We ran rev-vdW-DF2 on antiperovskite Ni$_{3}$InN and found that its density of states within about 0.4 eV of the Fermi level is 0.455 states/eV per atom. We ran HSE06 on the (100) surface of BaSr$_{3}$Sb$_{2}$O in I4mm (9.9-Å-thick slab) and found that its electron affinity is 2.0 eV. When Ca6Sn2NF in Fm-3m is calculated with BEEF-vdW, the onset of strong absorption (10 per μm) is 0.974 eV, the reflectance at 589 nm is 40.99 %, the refractive index at 589 nm is 3.512, the extinction coefficient at 589 nm is 1.856, the refractive index at 193 nm is 0.909 and the extinction coefficient at 193 nm is 1.410. When Br substituting for P in MoP in P3m1 (1 in 18) is calculated with r2SCAN+D3(BJ)-ATM, the substitution energy is 3.7 eV. We ran r²SCAN on a palladium dopant on a nickel site (site 5 of 5) in Mn$_{4}$Fe$_{3}$Ni$_{5}$ in Cm (1/15 substitution) (remark: not the ground state) and found that its density of states within about 0.4 eV of the Fermi level is 0.634 states/eV per atom, its spin polarisation near the Fermi level is -53.41 %, its net spin moment of the cell is 81.38 μB and its largest spin moment on one atom is 3.724 μB. When a neutral antimony-site vacancy (site 3 of 3) in In$_{6}$P$_{2}$AsSb$_{3}$ in Pm (24-site supercell, all Δμ = 0 relative to the elemental phases) is calculated with GGA-PBEsol, the defect formation energy is 1.8 eV. We ran r²SCAN on a (0001) thin film of V (around 11 angstroms thick, outermost vanadium swapped out for manganese) and found that its work function is 4.4 eV. When MgC$_{2}$O$_{4}$ in P2$_{1}$/c is calculated with AM05, the theoretical widest gap near the Fermi level is 3.451 eV and the theoretical gap between filled and empty levels is 3.451 eV. We ran r²SCAN on a neutral Ta vacancy in TaNbW2C3 in R3m (28-atom cell) and found that its density of states within about 0.4 eV of the Fermi level is 0.366 states/eV per atom. When the (10$\bar{1}$0) surface of Mg$_{2}$IrAl$_{3}$ in P6$_{3}$/mmc (4.5-Å-thick slab) is calculated with r2SCAN+D3(BJ)-ATM, the work function is 3.9 eV. When the (110) surface of HfPdAgAl in F$\bar{4}$3m (6.8-Å-thick slab) is calculated with r²SCAN (remark: doubtful), the density of states within about 0.2 eV of the Fermi level is 0.682 states/eV per atom. When a tantalum dopant on a tungsten site in Ba$_{2}$La$_{2}$ZnW$_{2}$O$_{12}$ in R$\bar{3}$ (1/4 substitution) is calculated with r2SCAN+rVV10, the net spin moment of the cell is 0.996 μB and the largest spin moment on one atom is 0.143 μB. When pyrite-type PbO$_{2}$ in Pa$\bar{3}$ is calculated with HSE06, the theoretical gap between filled and empty levels is 0.110 eV. When the (11$\bar{2}$0) surface of ordered Hf$_{0.5}$Zr$_{0.5}$N in P$\bar{6}$m2 (6.3-Å-thick slab) is calculated with optB88-vdW, the density of states within about 0.2 eV of the Fermi level is 0.521 states/eV per atom. We ran HSE06 on a palladium dopant on a ruthenium site in RuRh$_{4}$Al$_{5}$ in P4/mmm (1/4 substitution) and found that its density of states within about 0.4 eV of the Fermi level is 0.135 states/eV per atom. When Ge substituting for In (next to 4 As) in In3Ga4P3As4 in R3m (1 in 9) is calculated with HSE06 (remark: doubtful: it includes the strain energy of another functional's geometry), the substitution energy is 1.3 eV. We ran mBEEF on Yb$_{2}$H$_{2}$BrCl in P4mm (remark: 4f levels left out) and found that its theoretical band gap is 5.1 eV. We ran LDA on the (110) surface of ZrAu$_{2}$ in I4/mmm (7.5-Å-thick slab) (remark: doubtful: it includes the strain energy of another functional's geometry) and found that its surface energy is 1.7 J/m2. When Y4AlSe2 in Cmcm is calculated with MACE-MPA-0 (machine-learned potential), the shear modulus (Hill average) is 28.02 GPa, the Young's modulus (Hill average) is 74.15 GPa, the Poisson's ratio (Hill average) is 0.323, the longitudinal speed of sound in a polycrystal is 4.705 km/s, the transverse speed of sound in a polycrystal is 2.404 km/s and the elastic Debye temperature is 269.1 K. When a neutral Ni vacancy (next to 8 Al, 2 Co and 4 Rh) in Rh3CoNi3Al7 in P1 (28-atom cell, from the pure elements) is calculated with r²SCAN, the defect formation energy is 1.0 eV. We ran AM05 on an arsenic dopant on a silicon site (6-fold site) in Pt$_{2}$Si$_{3}$ in P6$_{3}$/mmc (1/24 substitution) and found that its density of states within about 0.4 eV of the Fermi level is 0.313 states/eV per atom. When the (010) surface of Ga$_{3}$NPAs in Imm2 (7.4-Å-thick slab) is calculated with HSEsol, the theoretical band gap is 0.7 eV. We ran LDA on a neutral gallium interstitial in Sr$_{4}$RuGaO$_{8}$ in Cmmm (28 atoms/cell) (remark: not the ground state) and found that its net spin moment of the cell is 2.998 μB and its largest spin moment on one atom is 1.035 μB. We ran SCAN+rVV10 on a palladium dopant on a platinum site (next to 12 Pt) in RhPt$_{4}$ in R$\bar{3}$m (1/28 substitution) and found that its density of states within about 0.4 eV of the Fermi level is 1.468 states/eV per atom.